gaseous IrMe, name: methyliridium | B2GP-PLYP-D3(BJ)//ωB97X-D3(BJ) (remark: the singlet is spin-contaminated, so the true gap is probably about twice this) | ΔE_elec(singlet − triplet) 0.42 eV
monoclinic (P21/c) HfO2 with Al on 6.25% of the cation sites and compensating vacancies on 1.56% of the O sites, with the dopants filling adjacent cation planes in turn, normal to the polar phase's c axis, stress-free, Hf30Al2O63 cell | r²SCAN+rVV10 | theoretical density 9.795 g/cc | effective frequency of the polar phonons 337 cm^-1
Ru in place of one Cu atom 3.7 Å below the Cu(110) surface | rev-vdW-DF2 | vertical position of Ru above the clean surface's outermost atoms -3.73 Å | displacement Δr of Ru from its nominal lattice site 0.01 Å | closest ruthenium–copper contact distance 2.57 Å | Bader net atomic charge Q(Ru) -0.21 e | largest shift in a host atom's position 0.05 Å
a-InGaZnO (In:Ga:Zn = 3:1:2), O atom (neighbours Zn at 1.97 Å (which has 4 O), Zn at 2.02 Å (4 O), In at 2.08 Å (5 O), Zn at 2.10 Å (5 O); 2.47 Å from the defect) at an O vacancy (charge +2; the missing O was bonded to 2 In and 2 Zn; nearest metals Zn at 2.1 Å, In at 2.4 Å, In at 2.5 Å, Zn at 2.5 Å and In at 3.2 Å), smeared by 1 eV, energy axis anchored to the peak position measured for ZnO | r²SCAN with half a core hole (remark: not checked against measurements; a learned potential made the glass) | O K-edge XAS peak cross-section (1st of 5 peaks) 1.02 Mb | O K-edge XAS peak cross-section (peak 2 of 5) 0.83 Mb | photoabsorption cross-section σ at the 3rd of 5 O K-edge peaks 0.81 Mb | O K-edge XAS intensity at the top of peak 4 of 5 (as a cross section) 0.62 Mb | O K-edge XAS intensity at the top of peak 5 of 5 (as a cross section) 0.62 Mb
pair of neutral Mg and Ni atoms in vacuum, lowest-energy state found, classical scattering from the repulsive branch, Mg incident on Ni at rest, as a function of laboratory energy | scalar-relativistic r²SCAN (remark: not checked against measurements) | Sn(E = 141 eV) 162 eV Å² | Sn(E = 424 eV) 288 eV Å² | Sn(E = 1414 eV) 457 eV Å² | Sn(E = 4242 eV) 630 eV Å²
monoclinic (P21/c) HfO2 with Yb on 18.8% of the cation sites and compensating vacancies on 4.69% of the O sites, stress-free, one quasi-random Hf26Yb6O61 cell | r²SCAN+rVV10 (remark: not checked against measurements) | B_VRH 184 GPa | shear modulus G (VRH) 90 GPa
reaction SiCl2SiCl3* → SiCl3* + SiCl2* on Si-terminated tetragonal MoSi2(112) precovered with 7.3 N per nm², slab cell with a surface area of 1.24 nm² | r²SCAN+rVV10//rev-vdW-DF2 (remark: the same calculation in rev-vdW-DF2 missed its lab check on clean surfaces' barriers; the layer has a lower arrangement that the search missed; the surface itself rearranges; may include a further rebuilding of the surface; a lower path, on which other bonds change too, may exist; the clean surface's value is doubtful) | ΔETS relative to the clean surface (gas-phase reference for both) 1.08 eV
EtSH adsorbed on fluorinated monoclinic HfO2(001), with 7.6 bridging F per nm², molecular adsorbate, areal density 0.95 nm⁻² | r²SCAN+rVV10 (remark: one of several forms of this termination; the surface is metastable, as it has a lower form) | min. d(S–Hf), adsorbate S to surface Hf 2.75 Å | minimum H-bond length, adsorbate S-H···O (H···acceptor distance) 2.01 Å | largest-magnitude change in S-H bond length on adsorption (signed) 0.013 Å
Ru(0001) (clean surface), reaction Ru(tmm)(CO)3 → C7H5O3Ru* + H* (by C-H scission; Ru(tmm)(CO)3 = tricarbonyl(trimethylenemethane)ruthenium) at a full inhibitor layer of pentanenitrile (bound by BuCN → C5H8N* + ½ H2; 2.5 per nm²), less one molecule per cell,, surface cell area 1.57 nm², p = 10 Pa | transition-state theory on rev-vdW-DF2//r²SCAN+rVV10 (remark: not checked against measurements; assumes that the H is carried off; with estimated vibrations) | log10 of the net rate per site in s⁻¹ at 150 °C, for this reaction in the absence of competing ones 4.2 | log10 of the net rate per site in s⁻¹ at 250 °C, for this reaction in the absence of competing ones 4.2 | log10 of the net rate per site in s⁻¹ at 350 °C, for this reaction in the absence of competing ones 4.1
In-substituted wurtzite GaN (8.33% cation-site substitution), (0001) film, equibiaxial strain +2%, one SQS realization, cell contents Ga44In4N48 | r²SCAN+rVV10 | effective coordination number around Ga 4.0 | d_mean(Ga), bond length 1.968 Å | effective coordination number around In 4.0 | d_mean(In), bond length 2.134 Å | effective coordination number around N 3.9 | d_mean(N), bond length 1.976 Å
gas-phase reaction MgCp(OH) → MgCp + OH | r²SCAN-D4//PBE0-D3(BJ) (remark: not checked against measurements) | bond-breaking enthalpy at 298 K 436.6 kJ/mol
disordered RuO2 layer on Ru(0001), with 3.8 OH per nm² (a model of ruthenium's native oxide) versus amorphous SiO2 with 4.1 OH per nm², initial uptake of MoCl5 with no inhibitor, p_precursor = 10 Pa | transition-state theory on rev-vdW-DF2//r²SCAN+rVV10 (no better than guessing on published processes) (remark: this method missed its lab check on sticking probabilities; first steps on ideal surfaces, not a film's selectivity; one patch of a glass that a learned potential made; the limits are for a further step that takes 1 s or no time; the slab has a lower form; this approach missed its lab check on selectivity; uptake on SiO2 may be too low; uptake on oxidised Ru may be too high) | lower bound on log10 of the oxidized Ru:SiO2 uptake-rate ratio at 400 °C -0.5 | lower bound on log10 of the oxidized Ru:SiO2 uptake-rate ratio at 550 °C -3.0 | upper limit of the base-10 logarithm of the uptake rate on oxidised ruthenium relative to SiO2 at 400 °C 2.5 | upper limit of the base-10 logarithm of the uptake rate on oxidised ruthenium relative to SiO2 at 550 °C 2.8
SiO2(0001) (α-quartz, 9.7 geminal SiOH/nm²), etch step (*O)SiF3 + MeOH(g) → *OH + SiF3(OCH3)(g) (MeOH breaking the last Si-O back bond; once the site has reacted with 1 HF), A_cell = 1.44 nm² | r²SCAN+rVV10 (remark: charges from the smooth valence density) | Bader charge on the reacting Si in the TS 3.29 e | Bader charge on the reacting H in the TS 0.65 e
bare Al(111) slab, C atom (bonded to 3 H and C) of intact adsorbed EtOH, adsorption density 0.91 nm⁻² | r²SCAN ΔSCF on r²SCAN+rVV10 geometries (remark: not checked against measurements; the hole is probably overscreened in this small cell) | core-level C 1s binding-energy shift (relative to C bonded to 3 H and C in gaseous EtOH, after adding the adsorbate-free surface's work function) -0.57 eV | final-state (screening) part of the C 1s shift (relative to C bonded to 3 H and C in gaseous EtOH, after adding the adsorbate-free surface's work function) -1.96 eV
wurtzite-type GaN with zinc substituted on 6.25% and tungsten on 2.08% of the cation sites, fully relaxed, single Ga44Zn3WN48 SQS, single domain | r²SCAN+rVV10 | e33^clamped-ion -0.87 C/m2 | internal-strain contribution to the piezoelectric constant e33 1.65 C/m2 | clamped-ion C33 454 GPa
gas-phase ion-pair formation e⁻ + SnCl(NMe2)2 → SnCl(NMe2)⁺ + NMe2⁻ + e⁻ | ωB97M-V//ωB97X-D3(BJ) (remark: not checked against measurements; a structure keeps a stray imaginary mode) | thermodynamic threshold energy at 0 K 8.03 eV
cation-codoped polar orthorhombic ZrO2 containing La (6.25% of cation sites) and Mo (3.12% of cation sites), zero stress, single Zr29La2MoO64 SQS, single domain, axis 1 ∥ long axis, axis 3 ∥ P (fluorite reference) | r²SCAN+rVV10 (remark: not checked against measurements) | stiffness coefficient C44 81 GPa | stiffness coefficient C55 73 GPa | stiffness coefficient C66 109 GPa
amorphous CaSi2, melt-quenched | GGA-PBEsol (remark: a learned potential made the glass) | shortest Ca–Ca distance 3.27 Å | shortest Ca–Si distance 2.79 Å | shortest Si–Si distance 2.29 Å
Ge(100)-(2×1), with one H on each dimer atom, reaction Ge-H* + Ge2H6 → Ge-GeH2(GeH3)* + H2, 1.28 nm² cell, gas at 10 Pa | transition-state theory on optB88-vdW//r²SCAN+rVV10 (remark: r2SCAN+rVV10 missed its lab check on sticking probabilities; a lower path may exist) | Arrhenius activation energy of the reaction from the adsorbed state at 250 °C 1.45 eV | log10 k_fwd (k_fwd in s⁻¹, adsorbed reactant) at 250 °C -1.7 | lg(k_rev/s⁻¹), T = 250 °C -8.6 | log10 of the reactive uptake coefficient at 250 °C -14.0
gaseous Mo(O)EtCl⁺, doublet, cation of: chloro(ethyl)oxomolybdenum | ωB97X-D3(BJ) | distance between Mo and O 1.621 Å | Mo(center)–C(ligand) distance 2.060 Å | distance between Mo and Cl 2.202 Å | ∠C–Mo–Cl 112 degrees | ∠C–Mo–O 105 degrees | ∠Cl–Mo–O 119 degrees
reaction Cu(acac)2* → Cu(acac)* + acac* on Al-terminated θ-CuAl2(001) precovered with 10.9 O per nm², 1.83 nm² cell, acac: acetylacetonate | rev-vdW-DF2 (remark: this method puts whole depositions too far uphill; the surface itself rearranges; the layer rearranges into a lower form than its reference; an adsorbed state may be short-lived; it may split as it lands; a bond is so stretched that an adsorbate may be little more than its pieces; the layer rearranges into a higher form than its reference, and a lower one may exist; the layer has a lower arrangement that the search missed) | ΔEr (each adsorbed species calculated separately) -1.96 eV
NiSi (space group Pnma), substitutional silver impurity at the silicon site | r²SCAN (remark: not checked against measurements) | solution energy of Ag relative to bulk Ag and bulk Si 1.82 eV
elementary step HN(CH3)2* + * → N(CH3)2* + H* on Ir(111) | harmonic transition-state theory on rev-vdW-DF2 (remark: this method missed its lab check on barriers) | log10 of the forward rate constant in s⁻¹ at 200 °C 4.0 | log10 of the forward rate constant in s⁻¹ at 300 °C 5.6 | log10 of the forward rate constant in s⁻¹ at 400 °C 6.8 | log10 of the reverse rate constant in s⁻¹ at 300 °C, per site at unit coverages 7.2 | log10 of the reaction probability per incident gas molecule at 300 °C 0.0
gaseous CF3OO⁺, triplet, in loosely held pieces, cation of: trifluoromethylperoxyl radical | ωB97M-V//ωB97X-D3(BJ) (remark: the singlet is spin-contaminated, so the true gap is probably about twice this) | ΔE_elec(singlet − triplet) 0.52 eV